First-principles data

Pt3AuBi8 (R-3) by r2SCAN => density of states within about 0.4 eV of the Fermi energy 0.372 states/eV per atom
Hf3Co2Ni2Si5 (Pmm2) by BEEF-vdW => density of states within about 0.4 eV of the Fermi energy 0.573 states/eV per atom
SnGeGa4Se8 (R3m) by AM05 => density of states within about 0.4 eV of the Fermi energy 0.364 states/eV per atom
NiGe2P3 (Cm) by SCAN => density of states within about 0.4 eV of the Fermi energy 0.260 states/eV per atom
VSnSe3Te (C2/m), at the lattice parameters of VPtSe3Te by PBEsol => density of states within about 0.4 eV of the Fermi energy 0.618 states/eV per atom, spin polarisation near the Fermi level 31.05 %, largest local spin magnetic moment μ_spin 0.880 μ_B
MnFe8Pt3Pd4 (P4mm) by TM => density of states within about 0.4 eV of the Fermi energy 0.699 states/eV per atom, spin polarisation near the Fermi level -29.52 %, largest local spin magnetic moment μ_spin 3.121 μ_B
TiMo3Se5Te3 (Cm) by rev-vdW-DF2 => density of states within about 0.4 eV of the Fermi energy 0.392 states/eV per atom
W3InO9 (P6mm) by HSE06 => density of states within about 0.4 eV of the Fermi energy 0.099 states/eV per atom
Magnéli phase Ti9O17, ε_biax = +1% in the (010) plane by r2SCAN => density of states within about 0.4 eV of the Fermi energy 0.530 states/eV per atom, strain energy 2.434 meV atom⁻¹, average in-plane normal stress (+ tensile, − compressive) 3.554 GPa
Co2ZnGa (I4/mmm) by HSE06 => density of states within about 0.4 eV of the Fermi energy 0.214 states/eV per atom, largest local spin magnetic moment μ_spin 1.714 μ_B
MoCu12 (Im-3) by PBEsol => density of states within about 0.4 eV of the Fermi energy 0.554 states/eV per atom
Sn3V3C4Ge2 (Pmm2), at the lattice parameters of Sn3Si3C4Ge2 by PBEsol => density of states within about 0.4 eV of the Fermi energy 0.643 states/eV per atom